According to PBEsol ΔSCF on r2SCAN+rVV10 geometries, a surface Mo atom (bonded to 10 Mo, and to O of the adsorbate; 0.2 Å above the adsorbate-free surface's top heavy atom; one of 2 alike) beside intact adsorbed Mo(CO)6 on bare Mo(110) (coverage 0.89 per nm²) (remark: its lab check passed, but had no case like this; partly dissociated, with a bond stretched by over 18%) has a binding energy of the Mo 3d5/2 photoemission line (zero at the Fermi level, calibrated using one measured line) of 227.80 eV and a Mo 3d5/2 CLS relative to the substrate component of -0.10 eV.